DFT results

formula & functional & remark & 298 K reaction enthalpy [eV] \\
\hline
the reaction Cu(P(CH3)3)Cp(g) + 5/18 Al(C2H5)3(g) → Cu(s) + 5/18 Al(C2H5)2Cp(g) + 5/6 CpH(g) + P(CH3)3(g) & ωB97M(2) with measured sublimation enthalpies & the same calculation in ωB97M-V missed its lab check & 0.41 \\
TiSi2 deposition via Ti(C6H6)2(g) + 2 SiH3CH3(g) → TiSi2(s) + C6H6(g) + 4 C2H2(g) + 5 H2(g) & ωB97M-V with measured sublimation enthalpies and rev-vdW-DF2's formation energy of the solid & this method missed its lab check & 7.45 \\